crystal & space group & functional & remark & excess enthalpy over a mechanical mixture of F-43m HfCoNiIn and F-43m ZrCoNiIn [meV per atom] \\
\hline
HfZr3Co4Ni4In4 & P-43m & BEEF-vdW & doubtful & 0.463 \\